DFT results

1. Sc5InN6 (space group C2/m): WC V/N 11.5 Å^3/atom
2. NaCrO2 (space group C2/m): LDA+U net spin moment 0.00 Bohr magnetons per atom
3. BaSrZrSnO6 (space group F-43m), (001) biaxial strain, ε∥ = +1.6%, ε⊥ = 0: HSE06@PBE theoretical bandgap 5.79 eV
4. TaMnP (space group P4/nmm): AM05 theoretical bandgap 0.00 eV